First-principles data

crystal, space group, system, method, remark, result
corundum (Al2O3), -, "Hf–vacancy complex (Hf_{Al}–Va_{O}), charge -2, spin 1/2, about C1 symmetry, nucleus: O with 3 Al at 1.83 to 1.99 Å and 1 Hf at 2.11 Å, 2.11 Å from the atom with the most spin", DD-PBE0 on HSE06 geometries, -, isotropic ¹⁷O hyperfine coupling a -10.5 MHz; axial ¹⁷O hyperfine coupling b (A∥ = a + 2b) -6.50 MHz; quadrupole coupling eQVzz/h of ¹⁷O 3.06 MHz; net spin on the atom (in its Voronoi cell) 0.069 electrons
polar orthorhombic HfO2, "Pca21, No. 29", "Si–Ta complex (Si_{Hf}–Ta_{Hf}), charge -2, spin 1/2, about C1 symmetry, nucleus: O with 3 Hf at 2.09 to 2.25 Å and 1 Ta at 2.21 Å, 2.21 Å from the atom with the most spin", r2SCAN on HSE06 geometries, the electron may be partly the host's own; in a test radical the isotropic part was over 25% off the all-electron value, isotropic ¹⁷O hyperfine coupling a -3.34 MHz; axial ¹⁷O hyperfine coupling b (A∥ = a + 2b) -3.81 MHz
monoclinic O2Zr, "P21/c, No. 14", "Ge–Hf complex (Ge_{Zr}–Hf_{Zr}), charge +1, spin 1/2, about C1 symmetry, nucleus: O with 3 Zr at 2.06 to 2.15 Å, 2.62 Å from the atom with the most spin", r2SCAN on HSE06 geometries, in a test radical the isotropic part was over 25% off the all-electron value, isotropic ¹⁷O hyperfine coupling a -14.7 MHz; axial ¹⁷O hyperfine coupling b (A∥ = a + 2b) -14.7 MHz